DFT results

r2SCAN meta-GGA predicts that the O-vacancy pair (Oᵢ–V_Ge) in zincblende SiGe (F4̄3m, No. 216) (an ordered alloy, charge 0, C2v symmetry, local vibrational mode: the highest of 5, an asymmetric Si-O-Si stretch) has an isotopic shift in harmonic frequency when the defect's ¹⁶O is replaced by ¹⁸O of -37.6 cm⁻¹.

r²SCAN+rVV10 gives ZrO₂ (orthorhombic, Pca21, polar) with 1.56% of the anions replaced by N and 1.56% by Cl (stress-free Zr₃₂O₆₂NCl supercell, uniform ferroelectric switching through the tetragonal phase) a volume per cation site (TS) of 34.16 Å^3 and a calculated E_gap (at the transition state) of 4.18 eV.

HSE06 on r²SCAN geometries predicts that rutile GeO₂ (P42/mnm) with a 6.25% Mo fraction on the Ge sublattice (2.2×10²¹ cm⁻³) (neutral dopants arranged periodically, fixed undoped r2SCAN cell, without spin-orbit interaction) (remark: not checked against measurements) has a mean energy of the lowest Mo d minority-channel level in the conduction band above the VB edge of 4.92 eV, a bottom of the lowest minority-spin Mo d level in the conduction band, above the valence band edge of 4.80 eV, a top of the lowest Mo d level for minority spin inside the conduction band, VBM-referenced of 5.07 eV, a filling of the lowest minority-spin molybdenum d level in the conduction band of 0.0 % and a share on Mo of the lowest minority-spin Mo d level in the conduction band of 75 %.

DD-r²SCAN predicts that a Re dopant on a Ga site (Re_Ga) in CuAu-type InGaAs₂ (total magnetic moment 1 μB for q = +1 and 0 μB for q = 0) (remark: such values missed their lab check) has a Franck–Condon relaxation energy in charge state +1 after a vertical transition from charge state 0 of 0.07 eV, a dimensionless Huang–Rhys coupling constant S for the defect relaxing in charge state +1 from its charge 0 geometry of 3.4, an accepting-mode phonon energy ħΩ for charge state +1, along the +1/0 configuration coordinate of 18 meV, a Franck–Condon relaxation energy in charge state 0 after a vertical transition from charge state +1 of 0.07 eV, a dimensionless Huang–Rhys coupling constant S for the defect relaxing in charge state 0 from its charge +1 geometry of 3.4 and an accepting-mode phonon energy ħΩ for charge state 0, along the +1/0 configuration coordinate of 19 meV.

r2SCAN meta-GGA gives vacancy-mediated migration of Bi in TiC (Fm3̄m, No. 225) (replacing titanium, with a titanium-site vacancy as its partner) (remark: not checked against measurements; a lower path may be missing; activation energies built on it missed their lab check) a 3D migration barrier of 5.63 eV and an E_saddle,max (solute hops) − E_min (solute–vacancy pair) of 5.63 eV.

r²SCAN+rVV10 predicts that the reaction Ta-N + HBr → Ta-Br + H-N of one molecule with one Ta-N bond in Ta₃N₅ (amorphous) (at one 2.12 Å bond picked as typical, with the attacked Ta bonded to 6 N, and the leaving N to 4 Ta at angles of 88°, 99° and 171° to the bond, with the molecule beside it, before it reacts) (remark: a learned potential made the glass; other bonds change too) has a Bader effective charge of the Ta being attacked of 2.56 e, a net atomic charge of the leaving N from Bader analysis of -1.53 e, a Bader effective charge of the Br atom originating from the molecule of -0.12 e and a QTAIM charge of the transferred H atom of 0.14 e.

transition-state theory on RPBE with PBEsol's prefactor gives a single Co adatom on one layer of pseudomorphic Ir on Rh(111) (remark: not checked against measurements; the added element's arrangement is assumed) a jump rate per path along the easiest diffusion direction at 25 °C of 1.8e+09 s⁻¹, a jump rate per path along the easiest diffusion direction at 100 °C of 8.3e+09 s⁻¹, a jump rate per path along the easiest diffusion direction at 250 °C of 4.7e+10 s⁻¹ and a jump rate per path along the easiest diffusion direction at 400 °C of 1.2e+11 s⁻¹.

rev-vdW-DF2 predicts that AlH2(dmap) adsorbed on Al/Cu-terminated θ-CuAl2(101) (dmap: 1-dimethylamino-2-propoxide) (remark: a bond is so stretched that an adsorbate may be little more than its pieces) has a minimum bond length from adsorbed-species aluminum to surface copper of 2.37 Å, a minimum Al-Al bond length between adsorbate and surface of 2.83 Å, a minimum bond length from adsorbed-species oxygen to surface aluminum of 1.90 Å, a minimum bond length from adsorbed-species hydrogen to surface copper of 1.71 Å, a minimum bond length from adsorbed-species hydrogen to surface aluminum of 1.88 Å and a d_max(C-C) within the adsorbate of 1.53 Å.

DFT (PBEsol) predicts that the band of the symmetric C-H stretch of CH3 bonded to C (2 modes per cell) at the reacting site after the step O-H* + Hf(MeCp)2Me(OMe) → O-Hf(MeCp)2Me* + MeOH on α-cristobalite SiO2(101) with 4.9 single silanols per nm² (1.6 nm² cell) (remark: not checked against measurements; the product may have lower forms; rough, from few k-points) has an integrated IR absorption intensity per cell, summed over both in-plane polarisations of 33 km/mol.

LC-ωPBE-D3(BJ)/SMD//B3LYP-D4 predicts that Zr–O bond cleavage in Zr(OH)₃-OZr(OH)₃ (a cluster model of ZrO₂) by H₂PO₄⁻ in aqueous solution (3 extra explicit H2O, [etchant] = 1 M, incoming ligand coordinates to the metal first) (remark: this method missed its lab check; the change with temperature is unreliable; the metal has fewer neighbors than in many solids, so may react far more easily than its film; the metal may hold too few waters; ωB97M-V's barriers on metals are below measured ones; forms with a further bridge, which can be much lower, were left out) has a per-bond log10 TST rate (rate in s⁻¹) for 1 M etchant at T = 80 °C of 6.4 and a per-bond log10 TST rate (rate in s⁻¹) for 1 M etchant at T = 160 °C of 7.7.

DFT (PBEsol) predicts that P on Si's site near Si on Nb's site in NbSi₂ (P6₂22, No. 180) (remark: not checked against measurements) has a formation energy relative to that of off-center P on Nb's site of -0.12 eV.

r²SCAN+rVV10 gives rutile TiO2 with 1 Ga for Ti and 1 Cl for O in 16 formula units (lowest arrangement found, stress-free, space group Cm) (remark: not checked against measurements; the rutile cell can't hold a distortion that may lower it) an effective co-ordination number of gallium of 6, a maximum gallium offset with respect to its site in the ideal structure of 0.09 Å, a maximum oxygen offset with respect to its site in the ideal structure of 0.15 Å and a maximum chlorine offset with respect to its site in the ideal structure of 0.08 Å.

DD-PBE0 on HSE06 geometries gives Rh on Si's site in beta-Si3N4 (P63/m) (charge 0, spin 1/2, about Cs symmetry, nucleus: Si with 4 N at 1.71 to 1.72 Å, 3.11 Å from the atom with the most spin) a spin density integrated over the atom's Voronoi cell of 0.006 electrons.

LAK on r²SCAN geometries gives an O atom (bonded to 3 Ga; 2.85 Å from the defect) at an O vacancy (charge +2; the missing O was bonded to 3 Ga; nearest metals Ga at 2.4 Å, Ga at 2.8 Å, Ga at 2.9 Å, Ga at 3.2 Å and Ga at 3.3 Å) in amorphous oxide with a metal composition of In:Ga:Zn = 1:4:1 (remark: such values missed their lab check; a learned potential made the glass; includes a lasting rearrangement of the glass) a C_Q (e²qQ/h) of ¹⁷O of 4.47 MHz.

r²SCAN on r²SCAN+rVV10 geometries predicts that Cd_In-substituted γ-InSe (R3m) at an Cd fraction of 6.25% on the In site, 1.1×10²¹ cm⁻³ (layered bulk, q = 0 dopants in a periodic supercell, site adjacent to 3 Se and 1 In on the −z side of its layer, cell fixed at the host r2SCAN+rVV10 lattice, dopant site 3m, spin-orbit coupling not included) (remark: not checked against measurements; another form is close in energy, and other methods may prefer it) has an EV − EF (undoped host with the same number of holes in jellium) of 0.462 eV.

HSE06 ΔSCF on r²SCAN geometries predicts that an O atom (neighbours Zn at 1.88 Å (which has 4 O), Zn at 1.89 Å (3 O), Zn at 1.91 Å (4 O); 3.21 Å from the defect) at an O vacancy (charge 0; the missing O was bonded to 1 Ga and 3 Zn; nearest metals Zn at 1.6 Å, Zn at 1.7 Å, Ga at 1.8 Å, Zn at 2.3 Å and Zn at 3.5 Å) in amorphous gallium-zinc oxide (1:2 Ga:Zn) (remark: not checked against measurements; a learned potential made the glass) has a ΔBE(O 1s) relative to the O mean in the defect-free film of -0.80 eV.